formula; symmetry; case; theory; G [GPa]; Young modulus [GPa]
MoV₃O₆; R3; -; r2SCAN; 88; 232
Nd₃PS₃; R3c; no spin; r2SCAN; 45.9; 115